DFT results

formula; functional; valence offset (film less substrate) [eV]; conduction offset (film less substrate) [eV]
P-4m2 HgCdTe2(100) [zincblende (110)] on Cmcm InI(010); r²SCAN+rVV10 with HSE06 band edges; 0.05; -0.93
SrSiO3(10-1) [C2/c]/GeTe(111) [Fm-3m]; r²SCAN+rVV10 with HSE06 band edges; -4.34; 1.84